We ran r²SCAN on a Tl atom occupying a Ga lattice site in chalcopyrite CuGaSe<sub>2</sub> (doped with 6.25% thallium) and found that its unit cell dimension a is 5.624 angstrom, its cell length c is 11.15 angstrom, its average distance from the impurity site to the 4 nearest atoms is 2.663 angstrom and its volumetric strain based on volume per atom is 1.055 %.

When Hg substituting for Al in Nb4AlC2P [P-6m2] (1 in 4) is calculated with r²SCAN, the unit cell dimension a is 3.226 angstrom, the cell length c is 12.72 angstrom, the average distance from the impurity site to the 12 nearest atoms is 3.085 angstrom and the volumetric strain based on volume per atom is 1.110 %.

We ran HSE on Mg<sub>2</sub>Cd<sub>3</sub>Te<sub>5</sub> [Imm2] and found that its unit cell dimension a is 4.622 angstrom, its b-axis lattice constant is 23.07 angstrom, its cell length c is 6.506 angstrom, its theoretical density is 4.901 g/cm³, its mean NN distance is 2.811 angstrom and its shortest interatomic distance is 2.797 angstrom.

We ran r²SCAN on ZrRh<sub>3</sub>Ge<sub>2</sub> [P6<sub>3</sub>/mmc] and found that its unit cell dimension a is 4.252 angstrom and its cell length c is 11.72 angstrom.